First-principles data

Compound  Space group  Case  Functional  Remark  Result
cadmium oxide (CdO)  No. 216  -  DFT (PBE)  -  highest phonon frequency at q = 0 for the cell used in the calculation 436.6 1/cm
Zn5S3Se2  No. 8  neutral S on the Se site (site 2 of 2), supercell of 30 atoms  DFT (PBE)  -  mean outward NN displacement Δr around the defect -0.089 Å; maximum atomic displacement in the host lattice 0.091 Å
Sr2TiTaO6  No. 87  -  DFT (PBEsol)  -  lattice parameter a 5.588 Å; c-axis length 7.950 Å
sodium bismuth fluoride (NaBiF4)  No. 166  (11-20) surface, 8.2 Å thick layer  DFT (PBEsol)  -  IP 6.66 eV
In2AlGaP3As  No. 8  -  r2SCAN+D3(BJ)  -  computed bandgap 1.29 eV
ScZrGa2Ge2  No. 38  -  r2SCAN+SOC  -  electronic DOS in a window of about ±0.2 eV centered on the Fermi energy 0.366 states/eV per atom
cadmium selenide (CdSe)  -  (10-10) film, about 15 Å thick, with sulfur in place of the outermost selenium  DFT (PBE)  -  IP 5.78 eV
SiGe3O8  P3  -  DFT (PBEsol)  -  volume 16.7 A^3/atom
Cd2ZnTe3  No. 156  (11-20) surface, 6.8 Å thick layer  DFT (PBE)  -  computed minimum direct band gap 1.522 eV
GaAlO3  -  Zn-for-Ga substitution in a sheet, site fraction 1/7  AM05  doubtful: it includes the strain energy of another functional's geometry  energy of substitution 1.66 eV
InGaSe2  No. 164  (0001) biaxial strain, ε∥ = -1.2%  HSE06 hybrid DFT  -  computed largest gap near EF 1.529 eV; computed energy gap between occupied and unoccupied states 1.529 eV
gold (Au)  No. 63  Ag at a substitutional site, doped with 3.12% silver and biaxially strained by +0.8% in the (11-20) plane  DFT (PBE)  -  lattice parameter a 2.883 Å; cell length b 5.101 Å; c-axis length 4.912 Å; avg. dopant–NN distance (12 neighbors) 2.942 Å; volume change per atom 0.427 %
Ag2InAlSe4  No. 82  -  DFT (PBEsol)  -  volume 25.7 A^3/atom
TiGeO4  No. 65  (010) surface, 12.9 Å thick layer  r2SCAN meta-GGA  -  electron affinity 6.37 eV
PbHfO3  Amm2  -  r2SCAN meta-GGA  -  lattice parameter a 4.110 Å; cell length b 5.827 Å; c-axis length 5.923 Å; crystal density 10.15 g/cm3; mean NN distance 2.101 Å; average distance d_avg from Hf to the 6 nearest atoms 2.080 Å
Pt4Ni4Ge3Si5  Pm  -  rev-vdW-DF2  -  electronic DOS in a window of about ±0.4 eV centered on the Fermi energy 0.281 states/eV per atom